Computed values

Formula & Symmetry & System & Method & Remark & Surface energy γ [J m⁻²] \\
\hline
Na4Ca(CN2)3 & Im-3m & (100) surface & r2SCAN meta-GGA & - & 0.72 \\
Zn$_2$Pt$_3$Ba(110) & Cmcm, orthorhombic & - & r2SCAN+rVV10 & - & 1.10 \\
InZnAsTe(01$\bar{1}$5) & R3m, rhombohedral & - & r2SCAN+rVV10 & may be polar & 0.75 \\
PbGe$_5$O$_{12}$(010) & P2, monoclinic & - & r2SCAN meta-GGA & may be polar & 1.18 \\